Computed values

TASK gives an O dangling bond (backed by one Al) near the interface of amorphous Al2O3 on monolayer WSe2 (in the amorphous Al2O3, 1.2 Å away from interface 2) (remark: one site in one model; shallow levels aren't counted; the defect moves or rebonds away from this site) a stable charge across the gap of monolayer WSe2 of -1 e.
r2SCAN+rVV10 predicts that an O dangling bond (backed by one Hf) near the interface of amorphous HfO2 on monolayer WSe2 (1.3 Å into the amorphous HfO2 from interface 1) (remark: one site in one model; shallow levels aren't counted) has a stable charge across the gap of monolayer WSe2 of -1 e.